DFT results

GeSb₂S₂Te₂ in R3m, No. 160, Cu_Ge defect, on 1 of 4 sublattice sites / rev-vdW-DF2 / unit-cell parameter a 4.080 Å / lattice constant c 39.06 Å / average nearest-neighbor distance at the 6-coordinate dopant site 3.003 Å / change in average atomic volume -0.443 %
α-quartz GeO₂ / GGA-PBE / unit-cell parameter a 5.086 Å / lattice constant c 5.787 Å [lab value: a = 4.972, c = 5.684 Å (trigonal, C8 type)]